Calculated properties

Formula	Space group	Theory	Mean atomic volume [A^3/atom]
AtF3	Cmcm	rev-vdW-DF2	18.1
Cu2SrSiAs	#107	SG4	17.4
germanium diselenide (GeSe2)	#122	PET-MAD-S 1.6 (machine-learned potential)	28.0
MgB2GeO6	R-3	PET-OMat-S (machine-learned potential)	9.0